Task: estimate the DFT (r2SCAN) result for Ba2AuO3Br (Cmcm).
Answer: magnetic moment per atom 0.00 μB/atom

Q: What does DFT (r2SCAN) give for ThNCl (P4/nmm)?
A: The magnetic moment per atom is 0.00 μB/atom.

Task: estimate the DFT (PBE) result for LaZnSbO (P4/nmm).
Answer: magnetic moment per atom 0.00 μB/atom

Task: estimate the DFT (r2SCAN) result for TlCu3S2 (C2/m).
Answer: magnetic moment per atom 0.00 μB/atom

Task: estimate the HSEsol result for CsTlLu2Se4 (P2/m).
Answer: magnetic moment per atom 0.00 μB/atom

Task: estimate the r²SCANh result for Rb4TeO5 (I4).
Answer: magnetic moment per atom 0.00 μB/atom

Task: estimate the r²SCAN+U+rVV10 result for Cr2GeO6 (P2_1).
Answer: magnetic moment per atom 0.44 μB/atom

Task: estimate the DFT (PBE) result for Mn2RhIr (I4/mmm).
Answer: magnetic moment per atom 0.00 μB/atom

Task: estimate the DFT (PBE) result for MnFeAs (P-62m).
Answer: magnetic moment per atom 1.48 μB/atom

Q: What does r²SCAN+U give for Ni9Mo2O16 (C2/m) (remark: the magnetic order is undecided)?
A: The magnetic moment per atom is 0.15 μB/atom.

Task: estimate the r²SCAN+rVV10 result for NbAs2 (C2/m).
Answer: magnetic moment per atom 0.00 μB/atom

Task: estimate the DFT (r2SCAN) result for NaLi4Ba (P6_3mc).
Answer: magnetic moment per atom 0.00 μB/atom